Task: estimate the r2SCAN result for hexagonal Ce5NiPb3 [P6_3/mcm, No. 193].
Answer: ρλ along the worst axis 82.4 ×10⁻¹⁶ Ω m² and current spin polarization 36 %

Q: What does r²SCAN+rVV10 give for Te3Se [Cmmm]?
A: The formation energy from the elements is 0.09 eV atom⁻¹.